- vanadium tin iridium sulfide (VSnIrS6) (space group No. 8): r2SCAN+D3(BJ) energy of formation -0.7 eV per atom
- HgZn6Te7 (space group I-4m2): DFT (r2SCAN) energy of formation -0.5 eV per atom
- NiCu2Sn4 intermetallic (space group No. 166): MS0 (remark: doubtful: it includes the strain energy of another functional's geometry) energy of formation -0.1 eV per atom
- GaB4N3P2 (space group R3m): hybrid DFT (HSE06) (remark: doubtful: it includes the strain energy of another functional's geometry) energy of formation -0.4 eV per atom